| formula | symmetry | system | functional | remark | result |
|---|---|---|---|---|---|
| Ga2AlAs3 (gallium aluminum arsenide) | P3m1, #156 | -0.75% isotropic strain within the (0001) plane | PET-OMat-S (machine-learned potential) | - | energy relative to the unstrained cell 1.224 meV/atom; mean in-plane stress, positive in tension -1.115 GPa |
| wolframite-type NbO4Sc | P2/c, #13 | -1% isotropic strain within the (001) plane | PBEsol | - | energy relative to the unstrained cell 2.424 meV/atom; mean in-plane stress, positive in tension -3.035 GPa |
| ordered Hf0.8Zr0.2S2 | - | 2D slab, uniaxial ΔL/L0 = +1% along the in-plane direction orthogonal to a shortest lattice vector | LDA | - | energy relative to the unstrained cell 0.831 meV/atom; uniaxial stress, positive in tension 0.811 N/m |
| RbYS2 (rubidium yttrium sulfide) | R-3m, #166 | +1% isotropic strain within the (11-20) plane | PBE | - | energy relative to the unstrained cell 1.422 meV/atom; mean in-plane stress, positive in tension 0.872 GPa |
| InGa2AlP4 | Pm | +1.5% biaxial strain in the (010) plane | PBE | - | energy relative to the unstrained cell 4.585 meV/atom; mean in-plane stress, positive in tension 2.265 GPa |
| CN4Ta4V | Cm, #8 | uniaxially strained by +3% along [001] | PET-MAD-S 1.6 (machine-learned potential) | - | energy relative to the unstrained cell 14.03 meV/atom; uniaxial stress, positive in tension 13.64 GPa |
| rhombohedral BaO3Ti | - | (10-10) biaxial strain, ε∥ = +1.6%, ε⊥ = 0 | rigid-ion Morse (force field) | doubtful | energy relative to the unstrained cell 7.774 meV/atom; mean in-plane stress, positive in tension 5.844 GPa |
| rhombohedral BiFeO3 | - | uniaxially strained by -2% along [1-100] | CHGNet 0.3.0 (machine-learned potential) | - | energy relative to the unstrained cell 1.781 meV/atom; uniaxial stress, positive in tension -2.211 GPa |
| ScBi2GaO6 (scandium bismuth gallium oxide) | R3, #146 | ε = -1.5% along [0001], all other strain components zero | MACE-MPA-0 (machine-learned potential) | - | energy relative to the unstrained cell 1.302 meV/atom; uniaxial stress, positive in tension -2.045 GPa |
| Pb3SnS4 (lead tin sulfide) | P4/mmm, #123 | (110) biaxial strain, ε∥ = +2.4%, ε⊥ = 0 | optB88-vdW | - | energy relative to the unstrained cell 12.60 meV/atom; mean in-plane stress, positive in tension 3.100 GPa |
| cubic perovskite BaO3Zr | - | -1.5% isotropic strain within the (001) plane | PBE | - | energy relative to the unstrained cell 7.643 meV/atom; mean in-plane stress, positive in tension -5.310 GPa |
| S3Sb2 | - | 2D slab, ε_biax = -1% in plane | PET-OMat-S (machine-learned potential) | - | energy relative to the unstrained cell 1.374 meV/atom; mean in-plane stress, positive in tension -0.841 N/m |
| W3Mo2 | Fmmm | -1% biaxial strain in the (001) plane | PET-MAD-S 1.6 (machine-learned potential) | - | energy relative to the unstrained cell 4.156 meV/atom; mean in-plane stress, positive in tension -4.191 GPa |
| Fe-Pt-Ni compound FePtNi6 | Fm-3m, #225 | uniaxially strained by -3% along [111] | MACE-MPA-0 (machine-learned potential) | - | energy relative to the unstrained cell 11.42 meV/atom; uniaxial stress, positive in tension -10.44 GPa |
| YSc4N5 (yttrium scandium nitride) | I4/m, #87 | -1% isotropic strain within the (110) plane | r2SCAN | - | energy relative to the unstrained cell 3.460 meV/atom; mean in-plane stress, positive in tension -4.688 GPa |
| ZrSSe | - | sheet, +1% biaxial strain in its plane | SevenNet-0 (machine-learned potential) | - | energy relative to the unstrained cell 1.738 meV/atom; mean in-plane stress, positive in tension 0.678 N/m |
| BiIn2Sb | P21/m, #11 | (001) biaxial strain, ε∥ = +2.4%, ε⊥ = 0 | PBE | doubtful | energy relative to the unstrained cell 7.715 meV/atom |
| TiO2-II | Pbcn | +1% biaxial strain in the (010) plane, other dimensions held | PBEsol | - | energy relative to the unstrained cell 2.939 meV/atom; mean in-plane stress, positive in tension 5.096 GPa |
| In3GaO6 | R3 | +1.5% biaxial strain in the (0001) plane, other dimensions held | PET-OMat-S (machine-learned potential) | - | energy relative to the unstrained cell 6.865 meV/atom; mean in-plane stress, positive in tension 5.679 GPa |
| Pb2Se3Sn4Te3 | P2/m, #10 | -2.4% isotropic strain within the (001) plane | PBEsol | - | energy relative to the unstrained cell 7.458 meV/atom; mean in-plane stress, positive in tension -1.623 GPa |
| MgSiN2 | R3m | +3% biaxial strain in the (0001) plane, other dimensions held | LDA | - | energy relative to the unstrained cell 24.08 meV/atom; mean in-plane stress, positive in tension 11.52 GPa |
| InGaS3 (indium gallium sulfide) | C2/m, #12 | (001) biaxial strain, ε∥ = +1%, ε⊥ = 0 | PET-OMAD-S (machine-learned potential) | - | energy relative to the unstrained cell 1.945 meV/atom; mean in-plane stress, positive in tension 1.406 GPa |
| MoNb2S6Se2W | - | 2D slab, ε_biax = +0.75% in plane | GFN1-xTB (tight binding) | - | energy relative to the unstrained cell 1.390 meV/atom; mean in-plane stress, positive in tension 0.658 N/m |
| Ca2SnO4 | Pbam | +1.2% shear strain between [100] and [010] | CHGNet 0.3.0+D3(BJ) (machine-learned potential) | - | energy relative to the unstrained cell 0.354 meV/atom; shear stress 0.717 GPa |